At the r2SCAN meta-GGA level, Ir4 Mg1 Sc1 (F-43m) shows a heat of formation of -0.56 eV/atom.

At the r²SCAN+SOC level, Si4 Ta1 Ti1 (P2/c) (-0.75% biaxial strain in the (100) plane) shows a DOS near E_F (about ±0.4 eV) of 0.263 states/eV per atom.

According to DFT (PBEsol), Al5 Cu1 Rh4 (P4/mmm) (+2.4% biaxial strain in the (001) plane) (remark: doubtful) has a DOS near E_F (about ±0.2 eV) of 0.356 states/eV per atom.

At the DFT (PBEsol) level, Al6 Hf2 Ta3 (Cmmm) shows an average volume per atom of 16.9 Å³/atom.